At the HSE06 level, a Zn vacancy near the amorphous HfO<sub>2</sub>/amorphous InGaZn<sub>4</sub>O<sub>7</sub> interface (distance from interface 1 into the amorphous InGaZn<sub>4</sub>O<sub>7</sub>: 2.2 Å) (remark: one site in one model; the defect moves or rebonds away from this site; includes a wider rearrangement of the stack; this method missed its lab check) shows a (+2/+1) charge transition level above the VBM of amorphous InGaZn<sub>4</sub>O<sub>7</sub> of 1.10 eV.
According to TASK, N_O-H complex near the a-Al<sub>2</sub>O<sub>3</sub>/a-InGaZn<sub>4</sub>O<sub>7</sub> interface (distance from interface 1 into the amorphous InGaZn<sub>4</sub>O<sub>7</sub>: 2.2 Å) (remark: one site in one model; one charge is only metastable; the glass itself may hold the carrier; the passivant doesn't stay bonded at the defect; its depth differs with its charge; the same calculation in HSE06 missed its lab check) has a (+2/+1) charge transition level above the VBM of amorphous InGaZn<sub>4</sub>O<sub>7</sub> of -0.08 eV.